Relaxed structures from a DFT study of Nb on Si's site at the 90° Shockley partial in Si (Fd-3m)

They can include metastable forms and reference structures, such as a clean host or a free molecule. Learned potentials proposed many of the starting structures, and made any amorphous part.

The defect in the dipole's cell (NbSi575, charge +1), relaxed in r2SCAN:
576
Lattice="18.8433 -18.9121 -0.0004 21.0148 18.9121 -0.0003 0 0 15.3992" pbc="T T T"
Si 16.45 -13.002 0.042
Si 23.084 -12.994 0.045
Si 18.666 -12.211 0.036
Si 25.256 -12.16 0.039
Si 11.928 -9.865 0.027
Si 7.478 -6.662 0.047
Si 9.708 -5.792 0.044
Si 30.699 3.339 0.049
Si 30.714 5.767 0.036
Si 32.943 6.642 0.043
Si 28.496 9.849 0.028
Si 21.754 12.21 0.035
Si 17.331 13.011 0.029
Si 23.97 12.995 0.045
Si 21.011 -16.155 0.098
Si 16.546 -15.361 0.078
Si 9.699 -3.374 0.066
Si 31.777 -2.87 0.102
Si 5.071 -2.751 0.106
Si 35.346 2.738 0.088
Si 8.653 2.9 0.128
Si 4.344 3.566 0.1
Si 17.225 15.36 0.073
Si 23.874 15.355 0.087
Si 19.406 16.161 0.08
Si 37.903 -0.4 0.151
Si 2.487 0.4 0.188
Si 35.617 0.382 0.191
Si 4.745 -0.395 0.258
Si 31.279 -0.608 0.516
Si 9.098 0.621 0.531
Si 11.368 0.633 1.425
Si 29.031 -0.624 1.463
Si 15.748 -0.392 1.696
Si 26.421 -3.599 1.826
Si 13.15 -3.474 1.824
Si 19.891 -3.544 1.838
Si 28.63 -2.907 1.802
Si 15.45 -2.74 1.823
Si 22.124 -2.739 1.836
Si 22.383 -0.388 1.79
Si 18.011 0.402 1.764
Si 24.626 0.413 1.762
Si 18.284 2.753 1.82
Si 24.958 2.755 1.842
Si 11.781 2.916 1.785
Si 13.995 3.605 1.804
Si 20.523 3.551 1.835
Si 14.053 5.946 1.842
Si 15.293 -9.844 1.927
Si 21.943 -9.849 1.92
Si 28.521 -9.798 1.871
Si 17.524 -9.059 1.917
Si 24.139 -9.044 1.912
Si 30.74 -6.79 1.869
Si 17.556 -6.695 1.878
Si 24.157 -6.701 1.876
Si 13.086 -5.857 1.878
Si 19.787 -5.903 1.874
Si 26.363 -5.935 1.856
Si 27.253 3.499 1.855
Si 20.629 5.91 1.87
Si 27.331 5.871 1.891
Si 16.253 6.73 1.857
Si 22.863 6.699 1.882
Si 9.688 6.799 1.863
Si 16.268 9.082 1.885
Si 22.898 9.062 1.917
Si 11.904 9.809 1.87
Si 25.131 9.843 1.929
Si 18.473 9.859 1.911
Si 18.434 12.212 1.948
Si 17.69 -16.149 2.01
Si 19.889 -15.355 2.011
Si 13.091 -13.023 1.974
Si 19.784 -12.999 1.967
Si 15.318 -12.215 1.961
Si 21.982 -12.203 1.963
Si 10.816 -9.033 1.953
Si 10.829 -6.626 1.957
Si 32.913 -5.97 1.952
Si 6.322 -5.892 1.979
Si 32.859 -3.643 2.012
Si 6.25 -3.519 2.016
Si 34.99 -2.762 2.019
Si 8.471 -2.651 2.027
Si 31.957 2.652 2.009
Si 5.443 2.767 2.035
Si 34.178 3.518 2.001
Si 7.571 3.66 2.041
Si 7.51 5.992 1.97
Si 29.595 6.617 1.952
Si 29.612 9.025 1.952
Si 25.109 12.214 1.964
Si 20.634 13.003 1.961
Si 20.527 15.359 2.001
Si 22.728 16.148 2.014
Si 1.397 -0.405 2.091
Si 38.991 0.401 2.074
Si 34.608 -0.42 2.172
Si 5.816 0.42 2.204
Si 32.332 0.322 2.349
Si 8.095 -0.312 2.389
Si 12.381 -0.301 3.422
Si 28.038 0.318 3.464
Si 25.749 -0.401 3.63
Si 14.677 0.412 3.598
Si 29.648 -3.748 3.745
Si 25.419 -2.743 3.74
Si 12.029 -2.645 3.742
Si 19.077 -0.396 3.704
Si 21.329 0.412 3.721
Si 15 2.759 3.723
Si 17.22 3.556 3.748
Si 10.777 3.76 3.737
Si 18.638 -9.844 3.847
Si 25.224 -9.827 3.841
Si 14.171 -9.05 3.848
Si 20.852 -9.051 3.84
Si 27.421 -9.052 3.798
Si 14.198 -6.669 3.809
Si 20.881 -6.692 3.803
Si 27.423 -6.732 3.783
Si 29.641 -6.052 3.778
Si 16.452 -5.902 3.799
Si 23.096 -5.89 3.796
Si 16.549 -3.538 3.756
Si 23.197 -3.534 3.76
Si 18.809 -2.748 3.759
Si 28.398 2.658 3.752
Si 21.604 2.762 3.762
Si 23.863 3.554 3.771
Si 17.316 5.919 3.784
Si 23.967 5.914 3.806
Si 10.781 6.065 3.777
Si 12.999 6.745 3.776
Si 19.538 6.701 3.799
Si 26.221 6.682 3.819
Si 13.002 9.065 3.797
Si 19.568 9.059 3.832
Si 15.196 9.845 3.832
Si 21.784 9.849 3.846
Si 21.009 -16.155 3.943
Si 16.559 -15.351 3.929
Si 16.458 -12.992 3.891
Si 23.083 -12.994 3.894
Si 18.673 -12.204 3.887
Si 25.256 -12.16 3.888
Si 11.932 -9.852 3.879
Si 7.479 -6.661 3.899
Si 9.709 -5.792 3.895
Si 9.7 -3.374 3.917
Si 31.776 -2.883 3.949
Si 35.362 2.755 3.937
Si 30.727 3.385 3.9
Si 4.342 3.565 3.948
Si 30.721 5.796 3.888
Si 32.952 6.662 3.893
Si 26.255 9.059 3.854
Si 28.497 9.85 3.879
Si 15.168 12.177 3.872
Si 21.752 12.209 3.881
Si 17.343 13 3.884
Si 23.97 12.993 3.893
Si 17.248 15.351 3.932
Si 23.872 15.354 3.932
Si 19.423 16.159 3.939
Si 5.069 -2.753 3.952
Si 37.949 -0.397 4.019
Si 2.485 0.4 4.019
Si 8.651 2.897 3.979
Si 4.742 -0.396 4.097
Si 35.691 0.4 4.065
Si 31.331 -0.609 4.334
Si 9.095 0.619 4.383
Si 29.085 -0.618 5.301
Si 11.365 0.632 5.276
Si 28.649 -2.897 5.646
Si 15.75 -0.392 5.552
Si 22.431 -0.388 5.63
Si 18.013 0.403 5.624
Si 24.7 0.403 5.588
Si 11.779 2.915 5.637
Si 28.52 -9.796 5.72
Si 30.735 -6.778 5.716
Si 17.56 -6.691 5.728
Si 24.164 -6.694 5.724
Si 13.087 -5.856 5.73
Si 19.793 -5.899 5.723
Si 26.37 -5.925 5.703
Si 26.435 -3.587 5.667
Si 13.151 -3.473 5.676
Si 19.9 -3.539 5.686
Si 15.451 -2.739 5.675
Si 22.136 -2.735 5.681
Si 24.977 2.75 5.684
Si 18.285 2.755 5.673
Si 27.274 3.485 5.681
Si 13.992 3.605 5.657
Si 20.524 3.552 5.692
Si 14.052 5.946 5.699
Si 20.628 5.912 5.724
Si 27.341 5.863 5.735
Si 16.254 6.723 5.721
Si 22.862 6.699 5.737
Si 9.687 6.8 5.713
Si 11.902 9.817 5.719
Si 13.1 -13.015 5.821
Si 19.79 -12.994 5.818
Si 15.325 -12.208 5.811
Si 21.987 -12.199 5.813
Si 15.298 -9.838 5.777
Si 21.948 -9.844 5.77
Si 17.529 -9.054 5.768
Si 10.817 -9.03 5.806
Si 24.144 -9.038 5.762
Si 10.83 -6.624 5.809
Si 32.915 -5.976 5.806
Si 6.32 -5.89 5.828
Si 7.508 5.992 5.82
Si 29.6 6.622 5.805
Si 29.613 9.029 5.807
Si 16.273 9.072 5.763
Si 22.897 9.063 5.77
Si 25.129 9.845 5.783
Si 18.478 9.852 5.764
Si 18.444 12.202 5.8
Si 25.107 12.216 5.816
Si 20.642 12.999 5.813
Si 17.703 -16.143 5.86
Si 19.899 -15.349 5.862
Si 32.861 -3.648 5.859
Si 6.247 -3.516 5.866
Si 34.994 -2.767 5.866
Si 8.468 -2.651 5.877
Si 1.433 -0.403 5.941
Si 39.05 0.413 5.92
Si 31.972 2.67 5.852
Si 5.44 2.767 5.884
Si 34.194 3.528 5.852
Si 7.569 3.66 5.89
Si 20.541 15.354 5.855
Si 22.738 16.148 5.866
Si 34.641 -0.42 6.015
Si 5.804 0.419 6.052
Si 8.087 -0.312 6.239
Si 32.368 0.339 6.156
Si 12.376 -0.303 7.272
Si 28.104 0.32 7.32
Si 14.669 0.41 7.447
Si 25.802 -0.404 7.484
Si 27.424 -9.045 7.647
Si 27.428 -6.725 7.631
Si 29.644 -6.038 7.633
Si 16.454 -5.902 7.649
Si 23.102 -5.886 7.645
Si 29.652 -3.732 7.598
Si 16.555 -3.538 7.606
Si 23.205 -3.529 7.606
Si 18.818 -2.748 7.609
Si 25.428 -2.74 7.584
Si 12.026 -2.646 7.592
Si 19.104 -0.396 7.554
Si 21.373 0.405 7.569
Si 28.418 2.66 7.588
Si 14.998 2.755 7.574
Si 21.619 2.758 7.614
Si 23.884 3.539 7.621
Si 17.218 3.551 7.6
Si 10.775 3.765 7.587
Si 17.319 5.909 7.64
Si 10.781 6.072 7.628
Si 12.997 6.758 7.628
Si 16.463 -12.99 7.741
Si 23.085 -12.991 7.745
Si 18.678 -12.201 7.738
Si 25.258 -12.156 7.739
Si 11.934 -9.855 7.73
Si 18.641 -9.842 7.698
Si 25.228 -9.822 7.691
Si 14.172 -9.052 7.698
Si 20.856 -9.048 7.691
Si 7.476 -6.658 7.749
Si 14.2 -6.669 7.659
Si 20.887 -6.689 7.652
Si 9.707 -5.791 7.745
Si 30.729 5.787 7.74
Si 23.974 5.904 7.657
Si 19.537 6.703 7.651
Si 26.227 6.667 7.667
Si 32.957 6.656 7.744
Si 12.998 9.082 7.652
Si 19.569 9.061 7.687
Si 26.257 9.051 7.704
Si 15.188 9.874 7.696
Si 21.785 9.851 7.699
Si 28.495 9.854 7.729
Si 21.755 12.211 7.736
Si 17.347 12.992 7.729
Si 23.97 12.997 7.746
Si 21.012 -16.153 7.796
Si 16.569 -15.348 7.781
Si 9.697 -3.373 7.767
Si 31.791 -2.897 7.807
Si 5.071 -2.75 7.805
Si 38.003 -0.396 7.847
Si 35.377 2.753 7.783
Si 8.65 2.901 7.829
Si 30.74 3.367 7.756
Si 4.344 3.568 7.799
Si 15.153 12.219 7.751
Si 17.255 15.335 7.774
Si 23.874 15.357 7.787
Si 19.428 16.155 7.786
Si 2.485 0.401 7.884
Si 35.771 0.411 7.87
Si 4.743 -0.394 7.957
Si 31.42 -0.601 8.145
Si 9.091 0.621 8.231
Si 11.361 0.632 9.125
Si 29.174 -0.627 9.168
Si 15.748 -0.394 9.395
Si 26.439 -3.58 9.511
Si 13.15 -3.474 9.525
Si 19.905 -3.541 9.537
Si 28.651 -2.887 9.51
Si 15.45 -2.74 9.522
Si 22.148 -2.739 9.533
Si 22.464 -0.394 9.494
Si 18.011 0.4 9.461
Si 24.759 0.389 9.455
Si 24.999 2.74 9.546
Si 18.286 2.751 9.52
Si 11.777 2.915 9.486
Si 27.301 3.469 9.524
Si 13.991 3.605 9.505
Si 20.524 3.552 9.536
Si 14.052 5.945 9.545
Si 15.291 -9.851 9.627
Si 21.95 -9.843 9.621
Si 28.525 -9.78 9.573
Si 17.524 -9.062 9.618
Si 24.147 -9.033 9.612
Si 17.559 -6.696 9.578
Si 24.17 -6.69 9.574
Si 30.738 -6.743 9.579
Si 13.086 -5.857 9.579
Si 19.793 -5.902 9.573
Si 26.376 -5.917 9.552
Si 20.63 5.911 9.571
Si 27.346 5.854 9.59
Si 29.597 6.627 9.643
Si 16.254 6.723 9.568
Si 22.864 6.699 9.582
Si 9.689 6.813 9.565
Si 16.273 9.071 9.608
Si 22.898 9.063 9.618
Si 11.903 9.844 9.575
Si 25.13 9.845 9.63
Si 18.475 9.858 9.616
Si 17.703 -16.147 9.714
Si 19.899 -15.35 9.714
Si 13.088 -13.048 9.671
Si 19.79 -12.995 9.67
Si 15.318 -12.227 9.662
Si 21.987 -12.197 9.664
Si 10.818 -9.031 9.655
Si 10.829 -6.624 9.659
Si 6.32 -5.889 9.68
Si 32.897 -5.886 9.684
Si 6.248 -3.516 9.718
Si 35 -2.802 9.704
Si 8.468 -2.65 9.728
Si 31.99 2.559 9.683
Si 5.444 2.771 9.736
Si 34.201 3.482 9.714
Si 7.572 3.666 9.741
Si 7.513 6 9.67
Si 29.613 9.034 9.655
Si 18.44 12.21 9.657
Si 25.108 12.216 9.665
Si 20.639 13.002 9.666
Si 20.539 15.357 9.709
Si 22.736 16.151 9.719
Si 32.798 -3.525 9.804
Si 34.819 -0.454 9.822
Si 1.417 -0.401 9.805
Si 39.022 0.405 9.796
Si 5.809 0.422 9.906
Si 32.589 0.189 9.952
Si 8.09 -0.311 10.091
Si 12.377 -0.302 11.119
Si 28.13 0.287 11.182
Si 14.672 0.41 11.293
Si 12.027 -2.646 11.441
Si 25.81 -0.457 11.391
Si 19.087 -0.399 11.391
Si 21.346 0.408 11.397
Si 14.999 2.755 11.421
Si 17.219 3.55 11.447
Si 10.776 3.764 11.436
Si 18.636 -9.848 11.548
Si 25.24 -9.805 11.541
Si 14.167 -9.06 11.547
Si 20.852 -9.053 11.54
Si 27.438 -9.011 11.498
Si 14.196 -6.675 11.508
Si 20.882 -6.695 11.503
Si 27.452 -6.68 11.484
Si 29.667 -5.951 11.488
Si 16.451 -5.907 11.497
Si 23.099 -5.896 11.497
Si 29.714 -3.616 11.463
Si 16.551 -3.542 11.453
Si 23.202 -3.542 11.465
Si 18.813 -2.751 11.454
Si 25.439 -2.784 11.454
Si 28.413 2.63 11.463
Si 21.613 2.759 11.455
Si 23.876 3.546 11.461
Si 17.32 5.909 11.486
Si 23.971 5.909 11.501
Si 10.781 6.07 11.476
Si 19.537 6.703 11.499
Si 26.225 6.671 11.512
Si 12.998 6.753 11.473
Si 13 9.075 11.493
Si 19.569 9.061 11.536
Si 15.187 9.871 11.534
Si 21.785 9.851 11.547
Si 21.014 -16.151 11.648
Si 16.567 -15.358 11.633
Si 16.455 -13.001 11.594
Si 23.091 -12.985 11.595
Si 18.671 -12.208 11.588
Si 25.265 -12.144 11.588
Si 11.928 -9.863 11.578
Si 7.477 -6.659 11.599
Si 9.708 -5.791 11.595
Si 9.698 -3.373 11.617
Si 31.676 -2.361 11.6
Si 35.378 2.726 11.642
Si 30.771 3.361 11.581
Si 30.713 5.799 11.578
Si 32.953 6.642 11.591
Si 26.257 9.053 11.55
Si 28.496 9.852 11.58
Si 15.149 12.213 11.579
Si 21.755 12.211 11.585
Si 17.339 13.003 11.588
Si 23.971 12.996 11.595
Si 17.246 15.351 11.638
Si 23.874 15.356 11.638
Si 19.423 16.156 11.642
Si 5.07 -2.75 11.656
Si 37.963 -0.4 11.739
Si 2.486 0.403 11.737
Nb 30.738 0.506 11.667
Si 8.651 2.9 11.678
Si 4.348 3.573 11.65
Si 4.744 -0.393 11.807
Si 35.704 0.379 11.798
Si 9.095 0.621 12.082
Si 11.365 0.632 12.974
Si 15.748 -0.394 13.243
Si 29.089 -0.599 13.274
Si 22.411 -0.394 13.316
Si 18.01 0.4 13.308
Si 24.677 0.4 13.288
Si 11.779 2.915 13.334
Si 28.524 -9.783 13.417
Si 30.735 -6.757 13.404
Si 17.552 -6.702 13.427
Si 24.164 -6.696 13.428
Si 13.086 -5.858 13.428
Si 19.786 -5.908 13.422
Si 26.372 -5.928 13.413
Si 26.436 -3.594 13.402
Si 13.15 -3.475 13.373
Si 19.894 -3.546 13.384
Si 32.762 -3.466 13.447
Si 28.649 -2.894 13.392
Si 15.45 -2.741 13.371
Si 22.132 -2.743 13.381
Si 24.974 2.745 13.38
Si 18.286 2.751 13.368
Si 27.277 3.469 13.399
Si 13.993 3.604 13.353
Si 20.524 3.552 13.382
Si 14.053 5.945 13.393
Si 20.629 5.911 13.419
Si 27.338 5.853 13.429
Si 16.255 6.722 13.414
Si 22.863 6.7 13.43
Si 9.689 6.81 13.411
Si 16.272 9.071 13.45
Si 11.904 9.834 13.412
Si 13.067 -13.069 13.523
Si 19.788 -12.997 13.519
Si 15.301 -12.241 13.511
Si 21.986 -12.2 13.513
Si 15.283 -9.862 13.477
Si 21.947 -9.846 13.47
Si 17.517 -9.069 13.467
Si 10.816 -9.035 13.504
Si 24.144 -9.038 13.462
Si 10.829 -6.627 13.507
Si 6.32 -5.889 13.529
Si 32.87 -5.846 13.458
Si 34.161 3.453 13.539
Si 7.512 5.998 13.519
Si 29.595 6.612 13.507
Si 29.613 9.024 13.502
Si 22.898 9.063 13.467
Si 25.13 9.845 13.479
Si 18.475 9.858 13.465
Si 18.439 12.211 13.505
Si 25.108 12.216 13.514
Si 20.639 13.001 13.515
Si 17.701 -16.149 13.567
Si 19.897 -15.351 13.565
Si 6.248 -3.516 13.567
Si 34.96 -2.756 13.553
Si 8.469 -2.65 13.578
Si 31.916 2.562 13.55
Si 5.444 2.77 13.586
Si 7.572 3.665 13.59
Si 20.536 15.356 13.559
Si 22.734 16.149 13.569
Si 1.419 -0.403 13.657
Si 34.51 -0.432 13.681
Si 39.027 0.406 13.653
Si 32.111 0.143 13.785
Si 5.811 0.422 13.756
Si 8.091 -0.311 13.941
Si 12.38 -0.303 14.969
Si 27.896 0.335 15.085
Si 14.674 0.41 15.143
Si 19.083 -0.398 15.242
Si 25.659 -0.412 15.228
Si 27.422 -9.054 15.349
Si 27.424 -6.737 15.338
Si 29.644 -6.065 15.335
Si 16.45 -5.906 15.347
Si 23.089 -5.897 15.346
Si 29.658 -3.766 15.319
Si 16.55 -3.541 15.303
Si 23.181 -3.543 15.315
Si 18.811 -2.75 15.305
Si 25.397 -2.757 15.304
Si 12.028 -2.646 15.29
Si 21.34 0.408 15.251
Si 28.36 2.654 15.334
Si 15 2.755 15.27
Si 21.608 2.759 15.305
Si 17.22 3.549 15.295
Si 23.87 3.547 15.312
Si 10.778 3.765 15.285
Si 17.32 5.909 15.333
Si 10.782 6.072 15.323
Si 19.538 6.702 15.348
Si 13 6.755 15.32
Si 12.999 9.078 15.337
Si 18.633 -9.851 15.397
Si 25.225 -9.827 15.392
Si 14.166 -9.059 15.396
Si 20.848 -9.056 15.389
Si 14.196 -6.675 15.357
Si 20.876 -6.698 15.352
Si 23.969 5.909 15.35
Si 26.224 6.67 15.362
Si 19.569 9.06 15.384
Si 26.256 9.052 15.397
Si 15.181 9.893 15.36
Si 21.785 9.85 15.396
Si 15.135 12.245 15.381
